1. gaseous In(NCO)3, name: tris(isocyanato)indium: ωB97M-V//ωB97X-D3(BJ) (remark: not checked against measurements) vertical ionization energy 11.29 eV, adiabatic ionization potential 10.45 eV, vertical electron affinity (VEA) 0.87 eV, electron affinity (adiabatic) 2.78 eV, anion VDE 3.94 eV
2. cubic Al (311) (space group Fm3̄m), 15.6 Å slab, relaxed in the 1×1 cell, cut between atomic planes 1.20 Å apart, for the Al atom 1.06 Å below the outermost atom: r2SCAN meta-GGA vertical shift from the bulk lattice site (positive towards the vacuum) 0.05 Å, in-plane shift Δr∥ from the bulk lattice site 0.02 Å, QTAIM atomic charge 0.09 e, nearest-neighbor Al-Al distance 2.751 Å
3. dried amorphous SiO2, with strained, exposed Si and 1.4 free OH per nm², C atom (bonded to H and 2 C) of intact adsorbed acetylacetone (enol), coverage 0.69 per nm²: PBEsol ΔSCF on r2SCAN+rVV10 geometries (remark: not checked against measurements; one small patch, and a learned potential made the glass; the surface is metastable, as it has a lower form; at best metastable, as a reacted form is lower) ΔBE(C 1s) vs. C bonded to H and 2 C in Hacac(g) 0.88 eV
4. hydroxylated α-Al2O3(0001), with 15.3 bridging OH per nm², Ti atom (in C9H21O3Ti; bonded to 3 O, and to 3 O of the surface) of the adsorbed product of the step O-H* + Ti(OiPr)4 → O-Ti(OiPr)3* + iPrOH, coverage 0.73 per nm²: r2SCAN+rVV10 (remark: the product may have lower forms) smallest bond length d(Ti–O) 1.86 Å, distance from Ti to its farthest bonded O neighbor 1.88 Å, shortest Ti(adsorbate)–O(surface) bond length 1.87 Å, maximum Ti–O bond distance to the substrate 2.25 Å, height above the topmost non-hydrogen atom of the adsorbate-free surface 1.4 Å
5. a-HfO₂ (6.7 OH/nm²), N atom (in C8H25N4Zr; bonded to 2 C and Zr, and to Hf of the surface) of reacted Zr(NMe2)4 (turned into C8H25N4Zr (with H from the slab, on Hf and O)), coverage 0.84 per nm²: HSE06 ΔSCF on r2SCAN+rVV10 geometries (remark: not checked against measurements; one small patch, and a learned potential made the glass; other products may be lower) ΔEb(N 1s) vs. gas-phase Zr[N(CH3)2]4 (N bonded to 2 C and Zr) -0.33 eV
6. Ru–PF₃ bond cleavage in adsorbed Ru(PF₃), giving Ru* + PF₃*, on Ru(0001): RPBE//rev-vdW-DF2 (remark: a bond is so stretched that an adsorbate may be little more than its pieces; a ligand is bound by another atom than usual) Ea from the adsorbed reactant 0.47 eV
7. amorphous In-Ga-Zn oxide (In:Ga:Zn = 2:2:1), O atom (bonded to 3 In and 1 Zn at 1.96 to 2.19 Å), defect-free, quenched sample 3: r2SCAN with semicore states (remark: such values missed their lab check; a learned potential made the glass) ¹⁷O QCC (C_Q) 2.66 MHz
8. unsupported (010) nanosheet comprising 6 cationic layers of antipolar Pbca-ZrO₂, indexed on a 10.1 × 5.3 × 5.1 Å cell, at +1.5% biaxial strain, bare: r2SCAN+rVV10 (remark: not checked against measurements) average bond distance in metal layer 1 counting inward from the surface (mean of top and bottom) 2.068 Å, average bond distance in metal layer 2 counting inward from the surface (mean of top and bottom) 2.153 Å, average bond distance in metal layer 3 counting inward from the surface (mean of top and bottom) 2.161 Å
9. ZrF₄(1̄11) in the β phase, ligand transfer F* + HCl → Cl* + HF, which hands Cl to a top Zr atom (originally bonded to 6 F), 1.80 nm² cell: HSE06-D3(BJ)//r2SCAN+rVV10 (remark: r2SCAN+rVV10 missed its lab check on barriers) barrier height measured from the adsorbed state 0.60 eV, transition state energy with respect to the separated reactants 0.21 eV, ETS − E_products(ads) 0.17 eV, overall barrier including desorption (largest rise from any state to a later one) 0.60 eV
10. amorphous indium gallium zinc oxide with an atomic ratio of In:Ga:Zn = 2:1:1, O atom (bonded to 3 In at 2.01 to 2.19 Å), defect-free, quenched sample 7: r2SCAN with semicore states (remark: such values missed their lab check; a learned potential made the glass) ¹⁷O QCC (C_Q) 5.27 MHz
11. dissociative electron attachment to gas-phase SbCl₂ yielding SbCl⁻ + Cl: CCSD(T)//ωB97X-D3(BJ) (remark: not checked against measurements) minimum energy thermochemically required for the reaction at 0 K 1.63 eV
12. amorphous Si₄₄O₆₆ cell representing SiOₓ at x = 1.5, reaction Si-O + H2O → Si-OH + H-O of one molecule with one Si-O bond, at one 1.64 Å bond picked as typical, with the attacked Si bonded to 4 O, and the leaving O to 2 Si at an angle of 124° to the bond: r2SCAN+rVV10 (remark: the glass is a bond-switching model; the highest of 2 saddles; a higher saddle may lie on the way) zero-point correction to ETS, with the free gas and the empty glass as reference -0.01 eV
13. gaseous MgH(NEtMe)⁺, doublet, cation of: (ethylmethylamido)hydridomagnesium: ωB97X-D3(BJ) centre-to-ligand Mg–H distance 1.663 Å, Mg–N distance 2.070 Å, H-Mg-N bond angle 172 °
14. interstitial B atom at the 3C-SiC(111)/tetragonal MoSi₂(110) coincidence interface with Si termination on the SiC side, one solute atom per 0.71 nm², matched at 4:9 surface cells, rotated by 0.1°, SiC strained by -2% and -2.3%: RPBE (remark: not checked against measurements; an idealized interface, with no sites tried inside the SiC) energy of the solute at its most stable segregation site minus that at an interstitial site in bulk MoSi₂ -1.69 eV
15. the reaction SiClOCH(CH2N(CH3)2)(CH3)* → dmap* + SiCl* on Ni-terminated δ-Ni2Si(100) (axes b < a < c), dmap: 1-dimethylamino-2-propoxide: rev-vdW-DF2 (remark: not checked against measurements) reaction energy with each species adsorbed separately 0.42 eV
16. melt-quenched amorphous InGaZnO₄ (quench rate 270 K/ps), In atom (neighbours O at 2.05, 2.10, 2.14, 2.16, 2.41 and 2.60 Å; nearest metal Zn at 2.91 Å; 3.26 Å from the defect) at interstitial H (charge +1; as a hydroxyl; nearest metals Zn at 2.3 Å, In at 2.5 Å, Zn at 2.8 Å, In at 2.9 Å and Zn at 3.1 Å): LAK ΔSCF on r2SCAN geometries (remark: not checked against measurements; a learned potential made the glass; without the cell's charged background, about 0.2 eV higher per unit of positive charge) In 3d XPS binding energy shift vs. the mean over In atoms in the defect-free film 0.23 eV
17. bare GaAs(111)B surface in its (2×2) phase, neutral Sb atom on As's site, 1.66 nm² cell: r2SCAN+rVV10 (remark: this method missed its lab check) segregation energy from the fifth atomic layer to an adatom's place (negative if favourable) -0.64 eV, segregation energy from the fifth atomic layer to the top atomic layer (a site that bears an adatom) (negative if favourable) -0.17 eV, segregation energy from the fifth atomic layer to the top atomic layer (a threefold site) (negative if favourable) -0.27 eV, segregation energy from the fifth to the third atomic layer (negative if favorable) -0.04 eV
18. diamond cubic Si (space group Fd3̄m), pair made of substitutional Al and substitutional Zn, charge 0, spin 1/2, about Cs symmetry, nucleus: Si with 4 Si at 2.36 to 2.37 Å, 3.82 Å from the atom with the most spin, mean of 2 alike: HSE06 hybrid DFT (remark: the cell is far too small for this state; the isotropic part lacks core polarization) A_iso(²⁹Si) -4.95 MHz, ²⁹Si dipolar hyperfine coupling T (A∥ = a_iso + 2T) -2.94 MHz
19. Σ3 [11̄0] asymmetric tilt grain boundary with (771)/(113) boundary planes in fcc Cu: r2SCAN meta-GGA (remark: not checked against measurements) work of separation into two free surfaces 3.26 J/m^2
20. CO₂ adsorbate on Mo(111): RPBE//rev-vdW-DF2 (remark: the same calculation in rev-vdW-DF2 missed its lab check) chemisorption or physisorption energy (negative if bound) -1.29 eV, formation energy relative to H₂O(g), CH₄(g) and H₂(g) 0.73 eV
21. wurtzite ZnO (space group P63mc), Mg on Zn's site, charge 0, C3v symmetry, local vibrational mode: the highest of 2, 2-fold degenerate, in a phonon gap: PBEsol at r2SCAN's lattice (remark: its lab check passed, but had no case like this) ω_harm 303 1/cm
22. amorphous Ta2O5, reaction Ta-O + H2O → Ta-OH + H-O of one molecule with one Ta-O bond, at one 2.07 Å bond picked as typical, with the attacked Ta bonded to 6 O, and the leaving O to 3 Ta at angles of 106° and 106° to the bond: r2SCAN+rVV10 (remark: this method missed its lab check on reaction energies; a learned potential made the glass; other bonds change too; the search is unsure in glasses with a metal; the attacked bond doesn't fully break) ΔG of reaction at 25 °C, 1 bar per gas 1.00 eV, ΔG of reaction at 400 °C, 1 bar per gas 1.66 eV, ΔG of reaction at 900 °C, 1 bar per gas 2.50 eV
23. NH₂/NH-terminated amorphous Si₃N₄ (4.3 NH₂/nm², 4.3 NH/nm²), tricarbonyl(trimethylenemethane)ruthenium adsorbed on a full inhibitor layer of butylamine (bound by BuNH2 → C4H11N*; 1.7 per nm²), 1.16 nm² cell: rev-vdW-DF2//r2SCAN+rVV10 (remark: not checked against measurements; one patch of a glass that a learned potential made; the reference layer relaxed to a lower form; the slab has a lower form) molecular E_ads, negative for exothermic adsorption -0.68 eV
24. S at the Cu(111)/TiN(111) coincidence interface with N-terminated TiN, one solute atom per 0.66 nm², matched at 4:3 surface cells, rotated by 30°, TiN strained by -2.4% and -2.4%: r2SCAN meta-GGA (remark: this method missed its lab check; an idealized interface, with no sites tried inside the TiN) ΔW_sep per solute atom (Rice-Wang), solute on the TiN fracture surface, negative for embrittlement -0.40 eV, ΔW_sep/A, solute on the TiN fracture surface -0.10 J/m^2